GaN(0001) with 0.75 ML Cl (relative to top-layer Ga), etch step *GaCl + HCl(g) → *GaCl-Cl + H (on 1 N), where Cl is shared with Ga and Ga (HCl splitting its H-Cl bond), Ga site with initial d(Ga–N) = 1.94, 1.95, 1.97 Å and d(Ga–Cl) = 2.17 Å, 1.05 nm² supercell by r2SCAN+rVV10 (remark: not checked against measurements; a higher saddle may lie on the way; a lower path may exist; the polar slab has an unscreened field; the saddle covers only a later part of the step; the saddle covers only part of the step) → reverse barrier 1.05 eV